DFT results

YAl (space group Cmcm), randomly placed Y vacancies, 6.2 per 100 lattice sites, or 12% of the Y sites by DFT (PBEsol) (remark: even the perfect host changes shape in PBEsol, so it may not keep this structure; the lattice partly rebuilt itself on relaxing; a cell changed shape, which a film might not allow) -> shortest Y–Y distance 2.87 angstrom, d_min(Y–Al) 2.85 angstrom, shortest Al–Al distance 2.55 angstrom